Hf2Zr2C (P-3m1, no. 164) / GGA-PBEsol / lowest zone-center optical phonon frequency (negative if imaginary): 53.53 cm⁻¹
Al3B2As5 (R3m, no. 160), -2.4% equibiaxial strain in (10-10) / r²SCAN / volume per atom: 19 Å³ per atom
In2Al3As3Sb2 (Imm2, no. 44) / GGA-PBEsol / lowest zone-center optical phonon frequency (negative if imaginary): 34.24 cm⁻¹
TaMo4 (I4/m, no. 87) / r²SCAN / density of states within about 0.2 eV of the Fermi energy: 0.449 states/eV per atom
Ga2AlNP2 (I-4m2, no. 119), +3% strain along the [001] axis, no transverse cell relaxation / HSE / calculated Eg (direct): 1.303 eV
GaAl2N2As (P21, no. 4) / AM05 / conduction-band effective mass: 0.19 m₀
Ca2MgVO4 (Cmmm, no. 65) / HSE (remark: not the ground state) / theoretical density: 3.851 g/cm³ / mean nearest-neighbour distance: 2.257 Å / unit-cell parameter a: 6.447 Å / b-axis length: 9.073 Å / unit cell dimension c: 3.235 Å / average distance between Mg and its 6 nearest neighbours: 2.262 Å
HfZrMo3Cr (R3m, no. 160) / HSE / calculated E_gap: 0.0 eV